Within HSE06, Si2GeSn (space group R3m) (under 8 GPa) (remark: doubtful) is found to have a calculated band gap of 0.26 eV.
Ba2TaSnO6 (space group P4/mmm) was studied in HSE03, where its calculated band gap equals 0.00 eV.